Compound; Symmetry; Method; Result
cubic NbFe₄Zn; F-43m; r2SCAN meta-GGA; "interband part of Im ε(ω) at a photon energy of 3 eV 20; interband part of Im ε(ω) at a photon energy of 5 eV 9.3"
cubic Hf₆Ni₇Ga₁₆; Fm-3m; r2SCAN meta-GGA; volume 14.7 Å^3/atom
tetragonal Mg₅ZnSn; P4/mmm; r2SCAN meta-GGA; "unscreened free-carrier plasma energy ħω_p 5.02 eV; minimum Drude plasma frequency over polarization directions 4.50 eV; energy of the lowest plasmon mode 11.82 eV; negative of the ratio of the real to the imaginary part of the permittivity at 633 nm 0.31; fraction of incident sunlight absorbed by an opaque specimen 31 %; T_lum (film thickness 10 nm) 10 %"
trigonal La₂Cu₄GaAl; P-3m1; r2SCAN meta-GGA; "Re(ε) at 633 nm -7.7; Im(ε) at 633 nm 14"